First-principles data

Formula  Symmetry  Method  V/N [A^3/atom]
BaInP  No. 129  r2SCAN meta-GGA  33.4
Po6Bi5AsSe3  No. 8  rev-vdW-DF2  33.3
MnFe2Co3  No. 65  PET-OMat-S (machine-learned potential)  11.4
MgCdZn3Te5  No. 160  PET-OMat-S+D3(BJ) (machine-learned potential)  30.4
Hf4RhIn  No. 123  DFT (PBEsol)  19.9
MgHf2Ir3  No. 123  r2SCAN meta-GGA  16.7
Ti3V2C5  C2/m  r2SCAN meta-GGA  9.6
Ba2H3I  No. 164  HSE06 hybrid DFT  23.6
Hf2TiSi2  No. 12  HSE06 hybrid DFT  17.4
V3NiPt  No. 63  SOGGA  12.7
ZrAuCu3Ni  R3m  DFT (PBEsol)  13.4
Cd5STe3Se  No. 8  r2SCAN meta-GGA  25.7
CsRbCd2As2  P4mm  HSE06 hybrid DFT  31.3
Mn4CuAl5  No. 123  DFT (PBEsol)  12.7
Cd3Zn5O8  No. 6  r2SCAN meta-GGA  13.5
MgGaNO  No. 29  MACE-MPA-0+D3(BJ) (machine-learned potential)  11.9
Nb6Mo5Ge  Immm  r2SCAN meta-GGA  16.7
Ca3Ag2Zn  Cmmm  PET-OMat-S (machine-learned potential)  25.6
Pb3Sn2SeTe4  No. 44  DFT (PBEsol)  31.5
NbV5IrAu  No. 25  SOGGA  14.1
Mg3Y3PtCu2  No. 189  MS-B86bl  21.7
Nb4Mo3WB4  No. 8  r2SCAN meta-GGA  12.9
Ba2SiTe4  No. 11  HSE06 hybrid DFT  38.0
Mg2C3  No. 12  PET-MAD-S 1.6 (machine-learned potential)  10.9